compound	symmetry	system	theory	remark	result
W/Rh(100), single adatom at a close-packed step	-	-	transition-state theory on PBEsol	the same calculation in r2SCAN+rVV10 missed its lab check on barriers; the adatom is metastable, as it's lower once it enters or rearranges the surface	step-down hop rate per path at 25 °C 2.1e-26 s⁻¹; step-down hop rate per path at 100 °C 9.4e-19 s⁻¹; step-down hop rate per path at 250 °C 4.9e-10 s⁻¹; step-down hop rate per path at 400 °C 3.4e-05 s⁻¹
am-In2O3	-	O atom (bonded to 4 In; 2.62 Å from the defect) at an O vacancy holding one H (charge +1; as H on metal; the missing O was bonded to 4 In; nearest metals In at 2.2 Å, In at 2.3 Å, In at 2.3 Å, In at 2.6 Å and In at 3.9 Å)	DFT (r2SCAN)	not checked against measurements; a learned potential made the glass; without the cell's charged background, about 0.2 eV higher per unit of positive charge; with the core hole its sign may differ	O 1s binding energy shift in the initial-state approximation, relative to the O mean in the pristine film 0.52 eV; initial-state O 1s core-level binding energy shift relative to the same atom in the defect-free structure 0.36 eV
amorphous oxide with a metal composition of In:Ga:Zn = 2:1:2	-	O atom (bonded to 3 In and 1 Zn; 1.68 Å from the defect) at interstitial H (charge -1; as a hydroxyl; nearest metals In at 2.6 Å, Zn at 2.6 Å, Zn at 2.6 Å, In at 2.7 Å and In at 2.8 Å)	DFT (r2SCAN)	such values missed their lab check; a learned potential made the glass; it may ionize in a larger cell; metals trap two of the electrons, and in HSE06 such forms are almost never as stable as charge +1; the sign means little, as η is near 1	oxygen-17 quadrupolar coupling C_Q -2.52 MHz; asymmetry η_Q of the quadrupole coupling tensor 0.94
the reaction Ru(C6H6)(chd)* → Ru(cyclo[CCHCHCHCHCH])(chd)* + H* on Ru(10-15) precovered with 11.8 H per nm²	-	1.69 nm² cell, chd: 1,3-cyclohexadiene	harmonic transition-state theory on RPBE//rev-vdW-DF2	may be too fast, as any rise to the separated fragments isn't counted	log10 of the reactive sticking probability at 300 °C, assuming no blocking by the layer -17.5
V_O with added H near the a-HfO2/a-Al2O3 interface	-	0.9 angstroms inside the Al2O3 (amorphous) from interface 1	hybrid DFT (HSE06)	one site in one model	net magnetic moment (spin only) in charge state 0 1 μB; d(H–Al), shortest bond of the H atom, q = 0 1.705 Å; IAO-based partial atomic charge on H at total charge 0 -0.26 e; largest atomic Hirshfeld spin population, on Hf, charge state 0 0.58 μB
Mo(110) (clean surface)	-	surface Mo atom (bonded to 10 Mo, and to N of the adsorbate; 0.1 Å above the adsorbate-free surface's top heavy atom; one of 3 alike) beside intact adsorbed NH, θ = 0.89 nm⁻²	r²SCAN+rVV10	-	shortest Mo-Mo bond distance 2.68 Å; largest bond length d(Mo–Mo) 3.18 Å; molybdenum–nitrogen bond distance to the adsorbate 2.08 Å
gas-phase dissociative electron attachment e⁻ + Pd(NH2)(hfac) → Pd(NH2) + hfac⁻	-	hfac: hexafluoroacetylacetonato	r²SCAN-D4//ωB97X-D3(BJ)	not checked against measurements	E_th (thermochemical, 0 K) -0.54 eV
Si(100)-(2×1), with one OH and one H on each dimer, and every OH on the same side of the row, after 3.4 exchanges per nm² of OH for Cl	-	one impact of a neutral 25 eV Ar atom, straight down the normal, aimed 1.39 Å off the Cl atom sitting 1.9 Å above the top and 1.74 Å off the Si atom sitting 0.1 Å below the top, slab at 0 K	r²SCAN+rVV10 on r²SCAN geometries	not checked against measurements; a longer run might end differently; one trajectory, not a mean	reaction energy for initial slab + free projectile → relaxed slab + outgoing species at rest 2.35 eV
α-GaN	-	F-for-N substitution adjacent to a B-for-Ga substitution, charge +1, spin 1/2, about C1 symmetry, nucleus: N with 4 Ga at 1.93 to 1.95 Å, 1.95 Å from the atom with the most spin	r²SCAN on HSE06 geometries	this charge is never the stable one; in a test radical the isotropic part was over 25% off the all-electron value	isotropic ¹⁴N hfcc 36.2 MHz; dipolar hyperfine coupling T of ¹⁴N (A∥ = A_iso + 2T) 3.13 MHz
amorphous In-Ga-Zn oxide (In:Ga:Zn = 1:4:1)	-	Ga atom (bonded to 4 O; 3.80 Å from the defect) at an O vacancy holding one H (charge +1; as H on metal; the missing O was bonded to 2 Ga and 1 Zn; nearest metals Zn at 1.6 Å, Ga at 1.7 Å, Ga at 3.1 Å, Ga at 3.1 Å and Ga at 3.3 Å)	DFT (r2SCAN)	not checked against measurements; a learned potential made the glass; without the cell's charged background, about 0.2 eV higher per unit of positive charge; with the core hole its sign may differ	Ga 1s binding energy shift in the initial-state approximation, relative to the Ga mean in the pristine film 0.36 eV; initial-state Ga 1s core-level binding energy shift relative to the same atom in the defect-free structure -0.10 eV
Au	Fm-3m	P on Au's site at the 1/2⟨110⟩ 60° dislocation, Burgers vector 1/2⟨110⟩, line along ⟨110⟩, glide plane (111), one defect per 8.7 Å of line	r²SCAN on PBEsol geometries	this method missed its lab check in other metals	segregation energy to the dislocation, sign chosen so that positive means attraction 0.26 eV
product complex of the gas-phase abstraction Sb(N(CH3)2)3 + O → Sb(CH3NCH2)(N(CH3)2)2 + OH	-	triplet state	PBE0-D3(BJ)//ωB97X-D3(BJ)	not checked against measurements	H_rel (298 K, separated reactants as zero) -219.8 kJ/mol